Simulation summary

Crystal, Case, Functional, Remark, Base-10 logarithm of the per-site reverse rate constant in s⁻¹ at 300 °C and unit coverages
surface reaction between RhF₅* and AlH₃F* giving RhHF₅* and AlH₂F* on rhodium (111), -, harmonic transition-state theory on rev-vdW-DF2, "this method missed its lab check on barriers; a bond is so stretched that an adsorbate may be little more than its pieces; a much lower path may exist; only an estimate, as no saddle converged; further bonds break past the saddle", 2.0
the reaction CH3CHC* → CH2CHC* + H* on Mo/N-terminated β-Mo2N(001), -, harmonic transition-state theory on rev-vdW-DF2, this method missed its lab check on barriers; the program warned about an electronic state, 5.3
elementary step BH₃* → BH₂* + H* on O-covered Mo(110) with 10.7 preadsorbed O atoms per nm², 1.12 nm² surface supercell, harmonic transition-state theory on RPBE//rev-vdW-DF2, "the layer rearranges into a higher form than its reference, and a lower one may exist; the layer rearranges into a lower form than its reference; the layer has a lower arrangement that the search missed; the barrier may be far too high, as the path may not begin at the reactant's lowest pose; the barrier may be too low, as DFT didn't follow the whole path", 1.9
dissociation of adsorbed AlH₃I into adsorbed AlH₃ and an adsorbed I atom on Al-terminated γ-TiAl(110), -, harmonic transition-state theory on r²SCAN+rVV10//rev-vdW-DF2, the same calculation in rev-vdW-DF2 missed its lab check on barriers; the slab's lower magnetic state isn't used, 11.5
dissociation of adsorbed Ti(CH₃) into Ti(CH₂)* and H* on Al-terminated Al₃Ti(110), -, harmonic transition-state theory on RPBE//rev-vdW-DF2, "the program warned about an electronic state; the barrier may be too low, as DFT didn't follow the whole path", 8.9
SiO(a) → O(a) + Si(a) on the TaSi₂(101̄2) surface terminated by Si, -, harmonic transition-state theory on optB88-vdW//rev-vdW-DF2, the same calculation in rev-vdW-DF2 missed its lab check on barriers; the surface itself rearranges, 4.8
scission of surface-bound Al(CH₃)₂I into surface-bound Al(CH₃)I and CH₃ on Cu(111), -, harmonic transition-state theory on rev-vdW-DF2, this method missed its lab check on barriers; a bond is so stretched that an adsorbate may be little more than its pieces, 10.1
reaction of adsorbed NH₃ with adsorbed Br to give adsorbed NH₂ and HBr on the Si-terminated hexagonal MoSi₂(101̄1) surface, -, harmonic transition-state theory on optB88-vdW//rev-vdW-DF2, the same calculation in rev-vdW-DF2 missed its lab check on barriers, 7.3